Calculated properties

Crystal  Symmetry  Functional  Volume [Å³ per atom]
LaAg5Ba2Se5S  Cm, No. 8  PET-OMat-S (machine-learned potential)  26.7
SnCu2Au  I-4m2, No. 119  DFT-LDA  15.0